{"formula": "Ti-decorated Σ13 [001](510) symmetrical tilt boundary in fcc copper", "case": "substituting for Cu, 3.07 solute atoms per nm²", "xc": "DFT (r2SCAN)", "min. Ti-Cu interatomic distance, d_min [Å]": 2.66, "Ti solute Bader net charge [e]": 1.46, "GB expansion along the plane normal, referenced to the clean GB [Å]": 0.04}